First-principles data

formula & space group & case & functional & remark & E$_{a}$(H$_{2}$* dissociation, r2SCAN) [eV] & H$_{2}$ dissociated-state energy with the fragments next to each other (r2SCAN meta-GGA) [eV] & r2SCAN transition-state energy for H$_{2}$ dissociation [eV] \\
\hline
Ni3ZnN & Pm-3m & (100) surface & r²SCAN & on the NiZn side of (100), next to Ni & 0.18 & -0.67 & -0.60 \\